Computed values

Ti<sub>4</sub>SiBi<sub>2</sub>, (101)-oriented slab, about 9 Å thick (on the ordered crystal's own axes), with Hf for the outermost Ti
functional: DFT (PBEsol)
work function φ: 3.70 eV

AuAg2InSn (Fmm2)
functional: DFT (PBEsol)
remark: doubtful: the cell and its end members may not have kept one structure
mixing energy relative to AuAg<sub>2</sub>In<sub>2</sub> and AuAg<sub>2</sub>Sn<sub>2</sub> in the I4mm structure: 18.86 meV atom⁻¹

rhombohedral EuRh<sub>3</sub>B (R-3m), Sr<sub>Eu</sub> defect, 1 in 7
functional: DFT (PBEsol)
cell length a: 5.918 angstrom
c-axis lattice parameter: 7.250 angstrom
avg. dopant–NN distance (12 neighbors): 3.005 angstrom
relative change in volume per atom: 0.393 %

tetragonal NbMo<sub>4</sub>Pt<sub>2</sub>Cu (P-4m2)
functional: rev-vdW-DF2
average DOS within approximately ±0.4 eV of the Fermi level: 0.768 states/eV per atom

NbMo (Fd-3m), (001) surface, 12.8 Å film
functional: HSE06 hybrid DFT
work function φ: 3.52 eV

Mg14InBi (P4/mmm), neutral Mg vacancy (site 5 of 5), 32-atom cell, from the pure elements
functional: PET-OMAD-S (machine-learned potential)
formation enthalpy: 0.66 eV

Na<sub>3</sub>Sr<sub>3</sub>Sb<sub>2</sub>Bi, (10-10)-oriented slab, about 14 Å thick (on the ordered crystal's own axes)
functional: DFT (PBEsol)
VBM depth below vacuum: 2.85 eV

monoclinic BaSbO<sub>3</sub> (C2/m)
functional: DFT-LDA
E<sub>f</sub>: -2.45 eV/atom